DFT results

crystal  case  theory  remark  result
hydroxylated m-HfO2(001) with 7.6 bridging OH per nm²  reaction O-TaCl4* + H2O → O-TaCl3(OH)* + HCl (co-reactant's ligand exchange; following O-H* + TaCl5 → O-TaCl4* + HCl; the grafted Ta is bonded to two O of the surface), slab area 1.06 nm² per cell  r²SCAN+rVV10  other bonds change too  zero-point contribution to the reaction energy, with reactants and products each at infinite separation -0.07 eV
otherwise clean Si(001)-2×1  reaction I* + H* → HI(g) (recombinative desorption) at facing atoms of two dimer rows (Ge-I and Ge-H), 2.36 nm² cell  r²SCAN+rVV10  a state with two lone dangling bonds may have a lower, spin-polarized form  ZPE correction to the reaction energy, with separated products as the final state -0.09 eV
adsorbate-free zinc-blende ZnS(110) surface  etch step SF6(g) → F and SF5, at the surface (SF6 breaking its S-F bond), 1.22 nm^2 surface supercell  r²SCAN+rVV10  other bonds change too  reaction ZPE change, ΔZPE_rxn (product minus separated reactants) -0.18 eV
bare β-Ga2O3(010)  etch step *OH + *OH → *O + H2O(g) (H2O forming from OH and a neighbouring OH; once the site has reacted with 2 HF), 1.37 nm² cell  r²SCAN+rVV10  the initial surface may have a lower form; the surface is metastable, as it has a lower form  ZPE correction to the reaction energy, separated products -0.11 eV
amorphous TeO2 network  reaction Te-O + H2O → Te-OH + H-O of one molecule with one Te-O bond, one site picked for a low-lying product, d(Te–O) = 1.88 Å, ∠Te–O–Te = 129°, attacked Te bound to 3 O, leaving O to 2 Te  r²SCAN+rVV10  a learned potential made the glass; the molecule splits at another bond first; the attacked bond doesn't fully break  ΔE_ZPE for the reaction (starting from the free gas and the empty glass) 0.11 eV
CuCl(110)  ligand transfer Cl* + Si(CH3)3(NMe2) → NMe2* + SiCl(CH3)3, which hands NMe2 to a top Cu atom (originally bonded to 3 Cl), 1.60 nm^2 surface supercell  r²SCAN+rVV10  other bonds change too; the product has a lower form; the whole slab distorted, so it may not be the real surface  zero-point contribution to the reaction energy with reactants and products both at infinite separation 0.01 eV
bare (0001) face of hexagonal-phase La2O3  etch step *LaF + HF(g) → *LaF-F + H (on 1 O) (HF splitting its H-F bond; once the site has reacted with 1 HF), supercell cross-section 1.20 nm²  r²SCAN+rVV10  -  ΔE_ZPE for forming the product from the separated reactants 0.10 eV
pristine InAs(110) surface  etch step (*As)(*AsCl)(*Cl)2InCl → the surface without it + InCl3(g) (InCl3 leaving; once the site has reacted with 3 Cl2), 1.57 nm^2 surface supercell  r²SCAN+rVV10  -  ZPE correction to ΔEr to the separated products -0.03 eV
RuAl(110) with 1.0 F per nm² on its terrace  etch step *RuF3 + *F → RuF4(g) (the Ru is an adatom, and takes F from the terrace), 1.00 nm² cell  r²SCAN+rVV10  its electronic state is in doubt; r2SCAN+rVV10's magnetism here may be an artefact; the open-shell product is less sure  ZPE correction to ΔEr to the separated products -0.04 eV
(0001)-oriented α-quartz (SiO2) with surface fluorine at an areal density of 9.7 atoms/nm²  etch step (*O)2SiF2 + HF(g) + NH3(g) → (*O)SiF3 + *OH + NH3(g) (HF breaking the Si-O back bond, with NH3 as the proton's relay), supercell cross-section 1.44 nm²  r²SCAN+rVV10  -  ZPE contribution to the overall reaction energy (reactants and products both separated) 0.09 eV
amorphous Y2Si2O7 network  reaction Si-O + HF → Si-F + H-O of one molecule with one Si-O bond, one scissile bond (1.57 Å, chosen for a low TS), attacked Si center bound to 4 O, leaving-group O to 1 Si and 2 Y at 125° and 140° to the scissile bond  r²SCAN+rVV10  a learned potential made the glass; other bonds change too; the attacked bond doesn't fully break  ΔE_ZPE for the reaction (starting from the free gas and the empty glass) 0.11 eV
hydroxylated rutile SnO2(110) at terminal and bridging OH coverages of 4.7 and 4.7 per nm²  reaction O-H* + O-Sn(iPr)(NMe2)2* → (O)2Sn(iPr)(NMe2)* + HNMe2 (later ligand exchange; following O-H* + Sn(iPr)(NMe2)3 → O-Sn(iPr)(NMe2)2* + HNMe2; the grafted Sn is bonded to one O of the surface), periodic surface cell, 1.29 nm²  r²SCAN+rVV10  sensitive to the slab's thickness  ZPE correction to the reaction energy, with separated products as the final state 0.03 eV
Si(100)-(2×1) surface with every surface dimer terminated by one F per atom  etch step (*Si)2(*SiF)SiF + F(g) → (*Si)(*SiF)SiF2 + *Si• (F• breaking the Si-Si back bond), 1.18 nm^2 surface supercell  r²SCAN+rVV10  the path was followed in a higher electronic state  reaction ZPE change, ΔZPE_rxn (product minus separated reactants) 0.06 eV
amorphous Si3N4 with NH2 and NH surface densities of 4.3 and 4.3 nm⁻²  etch step (*N)2(*NH)Si(NH2) + HCl(g) → (*N)(*NH)SiCl(NH2) + *NH (HCl breaking the Si-N back bond (to *N)), Si site, reactant r(Si-N) = 1.71, 1.71, 1.81, 1.85 Å, rupture of the 1.85 Å bond, A_cell = 1.16 nm²  r²SCAN+rVV10  its edge-sharing tetrahedra may be unusually reactive; one patch of a glass that a learned potential made; one site of one small amorphous model; the surface is metastable, as it has a lower form  ΔE_ZPE for forming the product from the separated reactants 0.19 eV
otherwise clean InSb(110)  reaction C(CH3)3* → H* + CH2C(CH3)2(g) (β-hydride elimination; the group's β H atom goes to the In atom that bore the alkyl) at two bonded surface atoms (In-C(CH3)3 and bare Sb), 1.80 nm² cell  r²SCAN+rVV10  -  ZPE correction to the reaction energy, with separated products as the final state -0.16 eV
Rh(111) surface, no adsorbates or surface termination groups  reaction WCl4* → WCl3* + Cl* (further dissociation; following WCl5 → WCl4* + Cl*; the grafted W is bonded to four Rh of the surface), periodic surface cell, 0.99 nm²  r²SCAN+rVV10  other bonds change too; r2SCAN+rVV10's magnetism here may be an artefact  zero-point energy correction to the reaction energy 0.00 eV
NH2/H-terminated AlN(10-10) (one NH2 per surface Al, one H per surface N)  etch step *NH + HCl(g) → Cl (held as an anion, near the surface but with no covalent bond to it) + *NH-H (HCl splitting its H-Cl bond), supercell cross-section 0.93 nm²  r²SCAN+rVV10  other bonds change too  ΔE_ZPE for forming the product from the separated reactants 0.17 eV